Computed values

Al3Ni2 (P-3m1, no. 164), Ni_Al-V_Al pair by r²SCAN (remark: this method missed its lab check on diffusion in compounds; its lowest form is Ni vacancy plus 2 × Ni on Al's site; a lower path may exist) → Em (∥ c) from the lowest metastable minimum on the path 1.13 eV, energy of the saddle point for c-axis diffusion above the unreconstructed defect configuration 1.21 eV
AlCu3 (Pmmn, no. 59), Cu_Al-V_Al pair, in the setting with a < b by RPBE (remark: the same calculation in r2SCAN missed its lab check on diffusion in compounds; its lowest form is Cu vacancy plus 2 × Cu on Al's site) → diffusion barrier along [010] with the lowest metastable state along the pathway as the energy zero 0.72 eV, Esp − E_unrec (∥ b), saddle point minus unreconstructed defect 0.70 eV